Computed values

When Mo1 V2 in Fmmm is calculated with DFT-r2SCAN, the dip position in the reflection spectrum is 410 nm and the minimum reflectance of the dip is 52 %. We ran r²SCAN+rVV10 on 3R-NbSe2 and found that its dip position in the reflection spectrum is 600 nm and its minimum reflectance of the dip is 32 %. We ran DFT-r2SCAN on ordered Ag3In0.25Al0.75 in P4/mmm and found that its dip position in the reflection spectrum is 690 nm and its minimum reflectance of the dip is 77 %. We ran DFT-r2SCAN on ordered Mg0.5Zn0.5Au in I-4m2 and found that its dip position in the reflection spectrum is 460 nm and its minimum reflectance of the dip is 66 %. We ran DFT-r2SCAN on Ga4 La3 Pt4 in Immm and found that its dip position in the reflection spectrum is 480 nm and its minimum reflectance of the dip is 45 %. When Mo1 Zr1 in Imma is calculated with DFT-r2SCAN, the dip position in the reflection spectrum is 400 nm and the minimum reflectance of the dip is 55 %. We ran DFT-r2SCAN on Sc4GeCBi in Cmcm and found that its dip position in the reflection spectrum is 480 nm and its minimum reflectance of the dip is 40 %. When In5 Rh1 Zr1 in P4/mmm is calculated with DFT-r2SCAN, the dip position in the reflection spectrum is 480 nm and the minimum reflectance of the dip is 51 %. When Ag1 Ca2 Co1 N1 in P4/mmm is calculated with DFT-r2SCAN, the dip position in the reflection spectrum is 530 nm and the minimum reflectance of the dip is 42 %. When Ga2 In1 Y2 in P4/mbm is calculated with DFT-r2SCAN, the dip position in the reflection spectrum is 400 nm and the minimum reflectance of the dip is 48 %. We ran DFT-r2SCAN on Al4 Cu1 Pd5 in P4/mmm and found that its dip position in the reflection spectrum is 410 nm and its minimum reflectance of the dip is 30 %. We ran DFT-r2SCAN on Cu1 La1 Si2 Zn1 in I-4m2 and found that its dip position in the reflection spectrum is 740 nm and its minimum reflectance of the dip is 50 %.